DFT results

| formula | system | functional | remark | Fermi-referenced C 1s XPS binding energy calibrated to a single measured peak [eV] |
|---|---|---|---|---|
| bare Ru(0001) | C atom (in C10H24N3W; bonded to 3 H and C; one of 6 alike) of reacted W(NtBu)2(NMe2)2 (split into C10H24N3W (on Ru) and C2H6N (on Ru)), coverage 0.63 per nm² | r²SCAN ΔSCF on r²SCAN+rVV10 geometries | its lab check passed, but had no case like this; other products may be lower; a charge-transfer final state, so the main line may lie higher | 285.06 |